Cs2Pb2O3 (R3m, rhombohedral) by r2SCAN, static, by perturbation theory -> static Kurtz–Perry effective NLO coefficient d_KP 6.50 pm/V, maximum static SHG coefficient for parallel polarizations 8.29 pm/V
La2AlO3N (I4mm, tetragonal) by r2SCAN, static, by perturbation theory -> static Kurtz–Perry effective NLO coefficient d_KP 2.89 pm/V, maximum static SHG coefficient for parallel polarizations 4.71 pm/V
KAgNb2O6 (R3, rhombohedral) by r2SCAN, static, by perturbation theory -> static Kurtz–Perry effective NLO coefficient d_KP 15.59 pm/V, maximum static SHG coefficient for parallel polarizations 20.32 pm/V
CsLiMoO4 (F-43m) by r2SCAN, static, by perturbation theory -> static Kurtz–Perry effective NLO coefficient d_KP 1.15 pm/V, maximum static SHG coefficient for parallel polarizations 1.57 pm/V
MgAlSbTe (R3m) by r2SCAN, static, by perturbation theory -> static Kurtz–Perry effective NLO coefficient d_KP 28.69 pm/V, maximum static SHG coefficient for parallel polarizations 45.61 pm/V